Relaxed structures from a DFT study of these cases:
- bulk wurtzite Al0.86B0.14N; ordered alloy with zigzag chains of the rarer cation, stress-free
- bulk NiAs-type MoN; stress-free
- a shorted capacitor of wurtzite Al0.86B0.14N (0001) between N-ended MoN(0001) electrodes; 8 cation planes thick, ordered alloy with zigzag chains of the rarer cation, NiAs-type MoN strained to fit the film, abrupt single-domain model

They can include metastable forms, forms that only their symmetry keeps from distorting, and reference structures, such as a clean host or a free molecule. Many lattices were held, and may come from another functional. Learned potentials proposed many of the starting structures, and made any amorphous part.

A periodic stack of film and electrode (48 Al, 8 B, 27 Mo and 92 N atoms), relaxed in r2SCAN+rVV10 with its third lattice vector free:
175
Lattice="8.0151 0 0 -4.021 6.9563 0 1.9511 -0.78 29.4531" pbc="T T T"
Al 1.698 5.187 0.04
N 3.432 5.577 0.024
N 3.945 2.29 0.097
Al -0.456 2.964 0.108
Al -1.312 5.862 0.143
B -3.949 6.898 0.184
N 5.328 0.847 1.741
N 0.219 0.106 1.761
N 2.111 1.74 1.843
N -0.585 3.018 1.915
N 4.588 4.009 1.916
N 1.609 4.938 1.902
Al 3.999 2.228 2.046
N -1.3 6.091 1.958
Al 3.445 5.388 2.272
B 1.615 0.365 2.411
Al 6.961 1.283 2.446
Al 1.176 3.241 2.467
Al -1.765 4.338 2.507
Al 0.508 6.315 2.466
N 1.506 0.29 4.082
N 4 2.269 4.156
N 7.026 1.187 4.33
N 1.209 3.325 4.325
N 3.477 5.531 4.265
N 0.487 6.314 4.323
N -1.715 4.268 4.353
Al 4.502 3.982 4.73
B 8.072 0.006 4.76
Al 5.196 1.003 4.81
Al 2.278 1.881 4.768
Al 1.743 5.043 4.818
Al -1.285 6.007 4.819
Al -0.525 2.942 4.859
N 8.221 0.037 6.481
N 5.214 0.987 6.696
N 2.223 1.758 6.7
N -0.57 3.007 6.724
N 4.488 3.94 6.65
N 1.713 4.996 6.704
N -1.335 6.111 6.724
B 1.646 0.31 7.168
Al 6.983 1.277 7.201
Al 3.972 2.253 7.22
Al 1.188 3.274 7.213
Al -1.79 4.327 7.197
Al 3.477 5.392 7.188
Al 0.487 6.313 7.215
N 1.499 0.287 8.894
N 7.031 1.17 9.123
N 3.989 2.292 9.106
N 1.206 3.33 9.096
N -1.745 4.267 9.087
N 3.493 5.515 9.119
N 0.483 6.304 9.099
B 8.075 0.016 9.566
Al 5.209 0.972 9.628
Al 2.231 1.885 9.609
Al -0.536 2.956 9.612
Al 4.53 3.999 9.633
Al 1.725 5.032 9.619
Al -1.283 5.991 9.595
N 8.222 0.047 11.303
N 5.215 0.978 11.51
N 2.212 1.764 11.532
N -0.571 3.03 11.5
N 4.507 3.944 11.519
N 1.705 4.988 11.508
N -1.329 6.113 11.523
B 1.67 0.315 11.928
Al 6.969 1.317 11.981
Al 3.457 5.38 11.977
Al 3.977 2.242 12.067
Al 1.171 3.285 12.074
Al -1.77 4.335 12.064
Al 0.495 6.31 12.064
N 1.487 0.277 13.721
N 7.054 1.155 13.946
N 3.998 2.283 13.946
N -1.728 4.252 13.941
N 3.49 5.552 13.937
N 0.488 6.306 13.936
B 8.031 0.009 13.965
N 1.207 3.347 13.955
Al 2.232 1.903 14.474
Al 4.536 4.001 14.499
Al -1.263 5.977 14.469
Al 5.202 0.952 14.562
Al -0.516 2.954 14.566
Al 1.702 5.048 14.581
N 5.198 0.968 16.418
N 2.201 1.726 16.374
N -0.605 3.034 16.424
N 4.469 3.956 16.353
N 1.691 5.007 16.444
N -1.364 6.121 16.362
B 1.832 0.339 16.743
Al 3.979 2.245 16.991
Al 6.184 4.384 16.993
Al 3.391 5.239 17.13
Al 1.092 3.322 17.228
Al 6.812 1.424 17.273
Al 0.524 6.324 17.319
N 8.352 0.065 17.36
N 5.846 0.037 18.818
N 3.189 0.072 18.807
N 8.482 0.06 18.804
N 1.747 2.438 18.847
N 4.446 2.379 18.826
N 0.433 4.682 18.785
N 5.816 4.671 18.82
N 7.122 2.321 18.897
N 3.144 4.708 18.881
Mo 3.119 1.61 20.139
Mo -2.195 6.236 20.115
Mo 0.463 1.602 20.182
Mo 5.783 1.586 20.182
Mo -0.88 3.912 20.156
Mo 1.788 3.942 20.179
Mo 4.472 3.918 20.163
Mo 0.459 6.237 20.163
Mo 3.135 6.243 20.182
N 3.139 0.06 21.572
N 5.804 0.054 21.604
N 8.503 0.054 21.593
N 1.797 2.384 21.592
N 4.45 2.369 21.585
N 7.134 2.374 21.601
N 0.45 4.698 21.595
N 3.136 4.693 21.6
N 5.81 4.698 21.577
Mo 0.459 1.606 23.123
Mo 3.121 1.596 23.113
Mo 5.797 1.605 23.117
Mo -0.88 3.928 23.126
Mo 1.789 3.916 23.136
Mo 4.463 3.915 23.117
Mo -2.219 6.235 23.112
Mo 0.447 6.236 23.124
Mo 3.125 6.235 23.105
N 1.767 0.814 24.637
N 4.457 0.828 24.626
N 7.141 0.839 24.608
N 3.115 3.127 24.638
N 0.446 3.16 24.65
N 5.807 3.164 24.638
N 1.783 5.446 24.617
N 4.469 5.443 24.602
N -0.879 5.482 24.643
Mo 5.803 1.609 26.041
Mo 3.13 6.224 25.995
Mo 0.435 1.6 26.099
Mo 3.099 1.571 26.069
Mo 1.795 3.907 26.117
Mo 4.464 3.899 26.076
Mo -0.878 3.96 26.103
Mo -2.241 6.232 26.096
Mo 0.472 6.258 26.085
N 7.123 0.796 27.322
N 4.476 0.856 27.326
N 4.422 5.439 27.309
N 3.124 3.034 27.443
N 5.818 3.154 27.371
N 1.906 5.474 27.435
N 1.626 0.722 27.521
N 0.41 3.211 27.458
N -0.843 5.658 27.509
N 3.155 2.738 28.827
N 2.246 5.548 28.81
N 1.236 0.471 28.897
N 0.24 3.348 28.855
N -0.664 6.134 28.852
Al 7.175 0.295 29.205
Al 4.203 1.053 29.234
Al 6.342 3.222 29.328
